Crystal  Space group  Case  Theory  Remark  Minimum optical phonon frequency ω_min at the Γ point (imaginary modes negative) [1/cm]
Na2AuP  Cmcm  uniaxial ε_[001] = +1%, ε⊥ = 0  DFT-PBE  -  18.28
Cs2InBiF6  Fm-3m  -  DFT-PBEsol  doubtful  21.91